First-principles data

Task: estimate the r²SCAN+rVV10 result for a near-interface Ga dangling bond with three N back-bonds at Si3N4 on both polar faces of GaN (0.6 Å into the GaN from interface 1, the Ga face, (0001), of GaN against Si3N4, total charge 0, reaction: Ga-H + H′2 → Ga-H′ + HH′) (remark: one path at one site in one model; the H2 is bound to the site; not checked against measurements).
Answer: forward barrier 0.72 eV

Task: estimate the HISS result for an O vacancy near the interface of amorphous Al2O3 on bixbyite In2O3(001) (7.3 Å into the bixbyite In2O3 from interface 1, total charge +2, reaction: H in the O vacancy + H on a nearby anion → the vacancy + H2) (remark: one path at one site in one model; may include a change elsewhere in the stack; not checked against measurements).
Answer: forward barrier 0.84 eV, reverse barrier 0.12 eV and reaction energy (final less initial state) 0.72 eV

Task: estimate the r²SCAN+rVV10 result for a regular Al-O bond near the interface of orthorhombic Hf0.5Zr0.5O2(100) on amorphous Al2O3 (1.1 Å into the amorphous Al2O3 from interface 1, total charge 0, reaction: Al-O + H2 → Al-H + H-O) (remark: one path at one site in one model; an end point may not be fully relaxed; not checked against measurements).
Answer: forward barrier 0.72 eV, reverse barrier 0.39 eV and reaction energy (final less initial state) 0.33 eV

Q: What does HSE06 hybrid DFT give for an O vacancy near the interface of HfO2/SiO2 on Si(001) (0.4 Å into the amorphous SiO2 from interface 3, the second interface of SiO2 with HfO2, total charge +1, reaction: H in the O vacancy → the vacancy + H on a nearby anion) (remark: one path at one site in one model; not checked against measurements)?
A: The forward barrier is 2.01 eV, the reverse barrier is 0.97 eV and the reaction energy (final less initial state) is 1.04 eV.

Q: What does RPBE give for a Si dangling bond (backed by two Si and one Ge, a centre of the Pb family) near the interface of SiO2 on biaxially strained Si0.75Ge0.25(001) (in-plane lattice constant of Si) (0.9 Å into the Si0.75Ge0.25 from interface 1, total charge 0, reaction: Si-H → bare Si + H in a nearby bond) (remark: one path at one site in one model; more than one step, with one saddle converged; the same calculation in HSE06 missed its lab check)?
A: The forward barrier is 2.32 eV.

Q: What does HISS give for a near-interface O vacancy in interface model 2 of SiO2 on Si(001) (1.4 Å into the Si from interface 1, total charge 0, reaction: Si-Si + NH3 → Si-NH2 + H-Si) (remark: one path at one site in one model; the bonds that change differ from those named; may include a change elsewhere in the stack; not checked against measurements)?
A: The forward barrier is 1.39 eV, the reverse barrier is 0.95 eV and the reaction energy (final less initial state) is 0.44 eV.

Task: estimate the HISS result for a regular Ga-O bond near the interface of amorphous Al2O3 on β-Ga2O3(-201) (1.8 Å into the β-Ga2O3 from interface 1, total charge 0, reaction: Ga-O + H2 → Ga-H + H-O) (remark: one path at one site in one model; the reactants have a lower arrangement; not checked against measurements).
Answer: forward barrier 1.17 eV

Task: estimate the RPBE result for an Si2N• center near the Si3N4/Si(001) interface (1.6 Å into the amorphous Si3N4 from interface 2, total charge 0, reaction: N• + H2 → N-H + H) (remark: one path at one site in one model; the bonds that change differ from those named; the released atom ends up bonded, not free; a carrier stays in the bands, so the reacting atoms have another charge; not checked against measurements).
Answer: forward barrier 0.17 eV, reverse barrier 0.53 eV and reaction energy (final less initial state) -0.36 eV

Task: estimate the HSE06 hybrid DFT result for an O vacancy near the interface of amorphous HfO2 on amorphous InGa3Zn2O8 (0.2 Å into the amorphous HfO2 from interface 1, total charge +1, reaction: H in the O vacancy → the vacancy + H on a nearby anion) (remark: one path at one site in one model; not checked against measurements).
Answer: forward barrier 1.03 eV, reverse barrier 0.67 eV and reaction energy (final less initial state) 0.37 eV

Q: What does r2SCAN meta-GGA give for a near-interface Si dangling bond with two C and one N back-bonds at nitrided SiO2 on 4H-SiC(11-20) (0.6 Å into the 4H-SiC from interface 2, total charge 0, reaction: Si-H → bare Si + H on a nearby anion) (remark: one path at one site in one model; the same calculation in HSE06 missed its lab check)?
A: The forward barrier is 3.23 eV, the reverse barrier is 1.39 eV and the reaction energy (final less initial state) is 1.83 eV.

Q: What does HSE06 hybrid DFT give for oxygen vacancy near the a-SiO2/a-InGaZnO4 interface (5.5 Å into the amorphous SiO2 from interface 1, total charge 0, reaction: Si-Si + H2 → Si-H + H-Si) (remark: one path at one site in one model; may include a change elsewhere in the stack; not checked against measurements)?
A: The forward barrier is 2.32 eV, the reverse barrier is 2.62 eV and the reaction energy (final less initial state) is -0.30 eV.

Q: What does HISS give for a regular Hf-O bond near the interface of HfO2 on Si(001) (1.7 Å into the amorphous HfO2 from interface 1, the upper (001) face of Si against HfO2, total charge 0, reaction: among the atoms of Hf-O + H2, a step that breaks Si-O and H-H and forms Si-H, O-Hf and O-H) (remark: one path at one site in one model; a more direct path may be much lower; an end point may not be fully relaxed; more than one step, with one saddle converged; the path dips below its start; not checked against measurements)?
A: The forward barrier is 2.42 eV.

Q: What does HISS give for regular network O atom close to the interface of amorphous HfO2 on amorphous InGaZnO4 (1.8 Å into the amorphous HfO2 from interface 2, total charge +1, reaction: O-H → H on another O, sought towards the channel's middle) (remark: one path at one site in one model; not checked against measurements)?
A: The forward barrier is 0.89 eV.

Q: What does HISS give for an O vacancy near the interface of amorphous Al2O3 on amorphous InGa3Zn2O8 (1.1 Å into the amorphous InGa3Zn2O8 from interface 1, total charge 0, reaction: the O vacancy + H2 → 2 H on its cations) (remark: one path at one site in one model; not checked against measurements)?
A: The forward barrier is 0.79 eV, the reverse barrier is 2.04 eV and the reaction energy (final less initial state) is -1.26 eV.

Q: What does r2SCAN meta-GGA give for near-interface trivalent silicon (two N back bonds, one O back bond), Si2N2O on Si(001) (3.4 Å into the amorphous Si2N2O from interface 2, total charge 0, reaction: Si-H → bare Si + H on a nearby anion) (remark: one path at one site in one model; a route with other bond changes is lower; not checked against measurements)?
A: The forward barrier is 2.97 eV and the reverse barrier is 0.35 eV.

Task: estimate the r2SCAN meta-GGA result for a Si dangling bond (backed by three Si, a model of the Pb1 centre) near the interface of Si4O5N2 on Si(001) (1.0 Å into the Si from interface 2, total charge -1, reaction: Si-H → bare Si + H in a nearby bond) (remark: one path at one site in one model; a carrier stays in the bands, so the reacting atoms have another charge; the same calculation in HSE06 missed its lab check).
Answer: forward barrier 2.41 eV

Task: estimate the r2SCAN meta-GGA result for oxygen vacancy near the a-La2O3/a-SiO2 interface (3.1 Å into the amorphous La2O3 from interface 1, total charge +1, reaction: H in the O vacancy → the vacancy + H on a nearby anion) (remark: one path at one site in one model; a lower spin state wasn't relaxed; not checked against measurements).
Answer: forward barrier 2.64 eV, reverse barrier 0.15 eV and reaction energy (final less initial state) 2.49 eV

Task: estimate the HSE06 hybrid DFT result for •Si≡(Ge,O,Si) dangling bond near the interface of the HfO2/SiO2/Si0.75Ge0.25(001) stack with the Si0.75Ge0.25 strained to Si (0.6 Å into the Si0.75Ge0.25 from interface 1, the upper (001) face of Si0.75Ge0.25 against SiO2, total charge -1, reaction: Si-H → H in one of that atom's back bonds) (remark: one path at one site in one model; a carrier stays in the bands, so the reacting atoms have another charge; this method missed its lab check).
Answer: forward barrier 2.22 eV

Task: estimate the r2SCAN meta-GGA result for an O vacancy near the interface of amorphous HfO2 on amorphous In3GaZn2O8 (0.5 Å into the amorphous In3GaZn2O8 from interface 1, total charge +1, reaction: H in the O vacancy → the vacancy + H on a nearby anion) (remark: one path at one site in one model; not checked against measurements).
Answer: forward barrier 1.40 eV

Task: estimate the HSE06 hybrid DFT result for oxygen vacancy near the a-HfO2/a-InGaZn4O7 interface (5.4 Å into the amorphous HfO2 from interface 1, total charge +1, reaction: H in the O vacancy → the vacancy + H on a nearby anion) (remark: one path at one site in one model; not checked against measurements).
Answer: forward barrier 2.15 eV, reverse barrier 0.43 eV and reaction energy (final less initial state) 1.72 eV

Task: estimate the HISS result for oxygen vacancy near the a-HfO2/a-In2O3 interface (2.4 Å into the amorphous In2O3 from interface 1, total charge +2, reaction: H in the O vacancy + H on a nearby anion → the vacancy + H2) (remark: one path at one site in one model; an end point may not be fully relaxed; may include a change elsewhere in the stack; the reactants have a lower arrangement; not checked against measurements).
Answer: forward barrier 1.45 eV and reaction energy (final less initial state) 1.04 eV

Q: What does HSE06 hybrid DFT give for a Ge DB backed by three Ge atoms near the Ge(001)/GeO2 interface (0.9 Å into the Ge from interface 1, total charge 0, reaction: Ge• + HF → Ge-F + H) (remark: one path at one site in one model; a route with other bond changes is lower; more than one step, with one saddle converged; not checked against measurements)?
A: The forward barrier is 1.87 eV and the reverse barrier is 0.03 eV.

Task: estimate the r2SCAN meta-GGA result for normal Zn-O bond near the interface of a-Al2O3 on a-InGaZn4O7 (0.2 Å into the amorphous Al2O3 from interface 1, total charge 0, reaction: Zn-O + H2 → Zn-H + H-O) (remark: one path at one site in one model; not checked against measurements).
Answer: forward barrier 1.64 eV, reverse barrier 0.36 eV and reaction energy (final less initial state) 1.28 eV

Task: estimate the HISS result for near-interfacial oxygen vacancy in the Al2O3/Al0.25Ga0.75N(0001) system (0.8 Å into the amorphous Al2O3 from interface 1, the Ga face, (0001), of Al0.25Ga0.75N against Al2O3, total charge +1, reaction: H in the O vacancy → the vacancy + H on a nearby anion) (remark: one path at one site in one model; not checked against measurements).
Answer: forward barrier 2.21 eV, reverse barrier 0.76 eV and reaction energy (final less initial state) 1.45 eV